First-principles data

Crystal & Case & Functional & Remark & Enthalpy change from the free reactants at 298 K [kJ/mol] \\
\hline
the reactant complex of the gas-phase protolysis SnClF + HF → SnF2 + HCl & singlet & PBE0-D3(BJ)//ωB97X-D3(BJ) & not checked against measurements & -35.2 \\
an intermediate of the gas-phase ligand exchange Sc(CH3)2Br + Al(CH3)3 → Sc(CH3)3 + Al(CH3)2Br & singlet, with both the old and the new bonds & ωB97M-V//ωB97X-D3(BJ) & not checked against measurements & -132.8 \\
prereactive complex of the gas-phase abstraction Hf(N(CH3)2)4 + OH → Hf(CH3NCH2)(N(CH3)2)3 + H2O & calculated as a doublet & r2SCAN-D4//ωB97X-D3(BJ) & not checked against measurements & -261.4 \\
prereaction complex for gas-phase formation of RhCl5 from RhCl3 and Cl2 by oxidative addition (OA) & multiplicity: singlet & PBE0-D3(BJ)//ωB97X-D3(BJ) & not checked against measurements; a ground state's spin is unsure & -42.4 \\
pre-reaction complex of the gas-phase ligand exchange RuF5 + Al(CH3)2Cl → RuClF4 + Al(CH3)2F & on the quartet potential energy surface & ωB97M-V//ωB97X-D3(BJ) & not checked against measurements & -169.0 \\
the reactant complex of the gas-phase abstraction HfF4 + SiCl3 → HfF3 + SiCl3F & doublet & PBE0-D3(BJ)//ωB97X-D3(BJ) & not checked against measurements; strong spin-orbit coupling is left out & -17.0 \\
the reactant complex of the gas-phase abstraction Pt(CH3)2(cod) + NH2 → Pt(CH2)(CH3)(cod) + NH3 & doublet; cod: 1,5-cyclooctadiene & r2SCAN-D4//ωB97X-D3(BJ) & not checked against measurements & -43.8 \\
product complex of the gas-phase ligand exchange Cu(iPr-amd) + SiH(CH3)3 → CuH + Si(CH3)3(N(C(CH3)(NCH(CH3)2))(CH(CH3)2)) & singlet; iPr-amd: N,N'-diisopropylacetamidinate & r2SCAN-D4//ωB97X-D3(BJ) & not checked against measurements & -146.1 \\
pre-reaction complex of the gas-phase ligand exchange TaF5 + SiCl(CH3)3 → TaClF4 + SiF(CH3)3 & multiplicity: singlet & r2SCAN-D4//ωB97X-D3(BJ) & not checked against measurements & -48.6 \\
product complex of the gas-phase protolysis Nb((CH3)3CN)(N(CH3)2)3 + N2H4 → Nb((CH3)3CN)(N(CH3)2)2(NH2NH) + HN(CH3)2 & multiplicity: singlet & ωB97M-V//ωB97X-D3(BJ) & not checked against measurements & -65.7 \\
pre-reaction complex of the gas-phase ligand exchange Co(CH2CHCH2)(CO)3 + AlI3 → CoI(CO)3 + Al(CH2CHCH2)I2 & multiplicity: singlet & PW6B95-D3(BJ)//ωB97X-D3(BJ) & not checked against measurements & -68.7 \\
entrance complex for the Pt(CH2)(CH3)(CO)2 + HCl abstraction channel of the gas-phase Cl + Pt(CH3)2(CO)2 reaction & calculated as a doublet & r2SCAN-D4//ωB97X-D3(BJ) & not checked against measurements & -113.5 \\
product complex of the gas-phase protolysis Al(CH3CH(CH3)O)(CH3)2 + CH3SH → Al(CH3S)(CH3)2 + CH3CH(CH3)OH & multiplicity: singlet & PBE0-D3(BJ)//ωB97X-D3(BJ) & not checked against measurements & -64.9 \\
the reactant complex of the gas-phase protolysis MoCp2Cl2 + HI → MoCpCl2I + CpH & singlet & r2SCAN-D4//ωB97X-D3(BJ) & not checked against measurements & -37.2 \\
reactant complex of the gas-phase reaction MoO2(acac)2 + C6H5OH → MoO(OC6H5)(acac)2(OH) & singlet; second reactant: a molecular model of a phenolic hydroxyl; surface modeled: an oxidised carbon mask, or a resist; acac: acetylacetonate & PW6B95-D3(BJ)//ωB97X-D3(BJ) & not checked against measurements & -51.3 \\
the product complex of the gas-phase ligand exchange Ni(acac)2 + Al(CH3)3 → Ni(acac)(CH3) + Al(acac)(CH3)2 & triplet; acac: acetylacetonate & ωB97M-V//ωB97X-D3(BJ) & not checked against measurements; a ground state's spin is unsure & -135.1 \\